Computed values

Pb$_3$Hg$_3$SeTe$_5$ [Cm] was studied in DFT (PBEsol), where its hole conductivity effective mass (directional harmonic mean) equals 0.452 m_e.